First-principles data

Crystal; Symmetry; System; Functional; Remark; Result
B20 CoSi; No. 198; -1.5% uniaxial strain along [111]; DFT (PBEsol); -; "strain energy Es 2.565 meV per atom; uniaxial tensile stress (negative in compression) -5.239 GPa"
HfSSe; No. 156; -4.5% biaxial strain in the (0001) plane; rev-vdW-DF2; -; "strain energy Es 50.55 meV per atom; mean biaxial stress (tension positive) -7.817 GPa"
Sc3In3Ga2N8; P2/m; +2.4% biaxial strain in the (010) plane, other dimensions held; DFT (PBEsol); doubtful: two programs disagree under PBEsol; strain energy Es 17.86 meV per atom
ScGaAl2N4; P-42m; +1.5% biaxial strain in the (001) plane; PET-MAD-S 1.6+D3(BJ) (machine-learned potential); -; "strain energy Es 3.457 meV per atom; mean biaxial stress (tension positive) 3.128 GPa"
rubidium potassium sodium bromide RbK2NaBr4; No. 10; -1.5% biaxial strain in the (001) plane; DFT (PBEsol); -; "strain energy Es 1.077 meV per atom; mean biaxial stress (tension positive) -0.341 GPa"
Mg2Sn2Se3Te; No. 8; -3% biaxial strain in the (100) plane, other dimensions held; DFT (PBEsol); -; "strain energy Es 17.49 meV per atom; mean biaxial stress (tension positive) -4.047 GPa"
cesium rubidium potassium sulfide CsRb2KS2; No. 115; +1.2% uniaxial strain along [100]; rev-vdW-DF2; -; "strain energy Es 0.257 meV per atom; uniaxial tensile stress (negative in compression) 0.199 GPa"
La-Au-Sn compound LaAuSn; No. 186; -1% biaxial strain in the (0001) plane; OFR2; -; "strain energy Es 2.760 meV per atom; mean biaxial stress (tension positive) -1.448 GPa"
MgIn2GeN4; No. 121; -1% biaxial strain in the (100) plane; MS1; -; "strain energy Es 2.022 meV per atom; mean biaxial stress (tension positive) -2.024 GPa"
Zr-Cu-Sn compound ZrCuSn; No. 186; +1.5% biaxial strain in the (0001) plane, other dimensions held; PET-OMAD-S (machine-learned potential); -; "strain energy Es 7.039 meV per atom; mean biaxial stress (tension positive) 3.958 GPa"
Y-Zr-Ir-Al compound YZrIr2Al; No. 119; +2.4% uniaxial strain along [001]; DFT-LDA; doubtful; strain energy Es 5.191 meV per atom
barium strontium copper oxide Ba2SrCu3O6; No. 12; +2.4% biaxial strain in the (100) plane, other dimensions held; PET-OMAD-S (machine-learned potential); -; "strain energy Es 13.77 meV per atom; mean biaxial stress (tension positive) 6.097 GPa"
AuGeAs2; No. 12; +1% biaxial strain in the (100) plane; MACE-MPA-0 (machine-learned potential); -; "strain energy Es 1.713 meV per atom; mean biaxial stress (tension positive) 1.283 GPa"
MgZn2S2Te; No. 44; -0.8% uniaxial strain along [100]; PET-OMAD-S (machine-learned potential); -; "strain energy Es 0.339 meV per atom; uniaxial tensile stress (negative in compression) -0.590 GPa"
GeSi3; No. 115; -1.5% biaxial strain in the (001) plane; DFT (PBEsol); -; "strain energy Es 4.857 meV per atom; mean biaxial stress (tension positive) -2.526 GPa"
yttrium scandium indium nitride Y2ScInN4; No. 65; -2% uniaxial strain along [010]; DFT (PBEsol); -; "strain energy Es 4.328 meV per atom; uniaxial tensile stress (negative in compression) -5.272 GPa"
potassium barium strontium iodide K2BaSrI6; No. 146; -1% biaxial strain in the (0001) plane; DFT (PBEsol); -; "strain energy Es 0.467 meV per atom; mean biaxial stress (tension positive) -0.152 GPa"
InAl3Ga3P4Sb3; No. 8; +3% biaxial strain in the (001) plane, other dimensions held; SevenNet-0+D3(BJ) (machine-learned potential); -; "strain energy Es 17.71 meV per atom; mean biaxial stress (tension positive) 3.653 GPa"
zincblende ZnTe; -; +1.6% uniaxial strain along [111], other dimensions held; DFT-LDA; -; "strain energy Es 1.978 meV per atom; uniaxial tensile stress (negative in compression) 1.423 GPa"
wurtzite SiGe; No. 186; -2.4% biaxial strain in the (0001) plane; MS1; -; "strain energy Es 19.30 meV per atom; mean biaxial stress (tension positive) -6.165 GPa"
calcium tin fluoride Ca3SnF2; No. 63; -0.8% biaxial strain in the (001) plane; PET-MAD-S 1.6 (machine-learned potential); -; "strain energy Es 0.688 meV per atom; mean biaxial stress (tension positive) -0.627 GPa"
Sn4GeSi3; R3m; +6.75% shear strain between [1-100] and [0001]; SevenNet-l3i5 (machine-learned potential); -; "strain energy Es 4.576 meV per atom; shearing stress (τ) 0.861 GPa"
YNbSe4; C2/c; +1% biaxial strain in the (010) plane; r2SCAN meta-GGA; -; "strain energy Es 1.938 meV per atom; mean biaxial stress (tension positive) 1.247 GPa"
wurtzite InAs; -; -0.8% uniaxial strain along [0001]; r2SCAN meta-GGA; -; "strain energy Es 0.581 meV per atom; uniaxial tensile stress (negative in compression) -0.817 GPa"
HfTaNbC3; Imm2; -1% uniaxial strain along [100]; SevenNet-0 (machine-learned potential); -; "strain energy Es 1.127 meV per atom; uniaxial tensile stress (negative in compression) -3.092 GPa"
magnesium zinc telluride Mg2Zn3Te5; No. 119; +1.5% uniaxial strain along [110], other dimensions held; r2SCAN+D4; -; "strain energy Es 1.281 meV per atom; uniaxial tensile stress (negative in compression) 0.899 GPa"
potassium rubidium platinum hydride KRb3Pt2H4; No. 115; -2.4% uniaxial strain along [100]; AM05; -; "strain energy Es 1.325 meV per atom; uniaxial tensile stress (negative in compression) -0.630 GPa"
alpha-Ga2O3; No. 167; -3.6% biaxial strain in the (10-10) plane; BLYP; -; "strain energy Es 26.56 meV per atom; mean biaxial stress (tension positive) -11.60 GPa"
Al; Fm-3m; -2.4% uniaxial strain along [111]; WC; doubtful: the k-mesh, or the interpolation on it, may be too coarse; "strain energy Es 4.115 meV per atom; uniaxial tensile stress (negative in compression) -3.972 GPa"
cesium rubidium cadmium phosphide CsRbCd2P2; No. 99; -1.6% biaxial strain in the (001) plane; r2SCAN meta-GGA; -; "strain energy Es 2.927 meV per atom; mean biaxial stress (tension positive) -1.043 GPa"
Ge2Si; No. 119; +4.5% shear strain between [001] and [110]; DFT (PBEsol); -; "strain energy Es 9.129 meV per atom; shearing stress (τ) 2.992 GPa"
barium calcium silver arsenide BaCaAg2As2; No. 164; +1% biaxial strain in the (11-20) plane; r2SCAN+SOC; -; "strain energy Es 1.588 meV per atom; mean biaxial stress (tension positive) 1.005 GPa"